Calculated properties

1. CoSc2Si [Amm2, #38]: r²SCAN + SOC orbital magnetic moment of cobalt with spins along c 0.059 Bohr magnetons, orbital contribution to the Co magnetic moment with spins oriented along the a axis 0.055 Bohr magnetons
2. Cr2Ni3Pt3 [Pmmm]: r²SCAN + SOC orbital contribution to the Cr magnetic moment with spins oriented along the a axis 0.072 Bohr magnetons, orbital magnetic moment of chromium with spins along the b axis 0.049 Bohr magnetons